InBa<sub>3</sub>N<sub>3</sub> (P6<sub>3</sub>/m) was studied in r2SCAN meta-GGA, where its volume equals 24.1 Å³/atom. Within r2SCAN+rVV10, LiSrCa4BiS2F10 (I4mm) is found to have a volume of 15.2 Å³/atom. Within HSE06 hybrid DFT, ordered Sn<sub>0.5</sub>Ge<sub>0.5</sub>O<sub>2</sub> (Cmmm) is found to have a volume of 10.6 Å³/atom. OsCuRb<sub>2</sub>O<sub>6</sub> (I4/mmm) was studied in r2SCAN+U, where its volume equals 13.9 Å³/atom. Zr(SeO3)2 (Pa-3) was studied in r2SCAN+rVV10, where its volume equals 17.5 Å³/atom. Within vdW-DF-cx, AlOs<sub>2</sub>Si<sub>2</sub> (I4/mmm) is found to have a volume of 13.4 Å³/atom. Sc<sub>7</sub>B<sub>8</sub>O<sub>3</sub> (P-3m1) was studied in r2SCAN meta-GGA, where its volume equals 10.4 Å³/atom. Within r2SCAN meta-GGA, ZnMgAsI (P3m1) is found to have a volume of 24.9 Å³/atom.